Calculated properties

Calculations on rhombohedral calcium zirconate [R3c] (temperature: 600, mass of: Ca, mass: 127.3) with Boltzmann equation in r²SCAN, with Ca's mass set to 127.3 yield a r2SCAN Boltzmann-transport lattice thermal conductivity κ_lat at 600 K, averaged over x, y and z, with the mass of one element artificially changed of 3.75 W/(m K), a maximum directional κL at 600 K from the r2SCAN phonon Boltzmann transport equation with one element's mass modified of 3.77 W/(m K), a lattice thermal conductivity along the least conductive direction at 600 K (BTE, r2SCAN, one element's atomic mass modified) of 3.72 W/(m K), a lattice thermal conductivity anisotropy κ_max/κ_min at 600 K with one element's mass changed (BTE, r2SCAN) of 1.01, a mean phonon thermal conductivity of the isotopically pure crystal at 600 K from the Boltzmann transport equation in r2SCAN, with the mass of one element altered of 3.77 W/(m K) and a r²SCAN BTE mode-averaged phonon linewidth normalized by frequency at 600 K with mass substitution on one element of 5.57 %.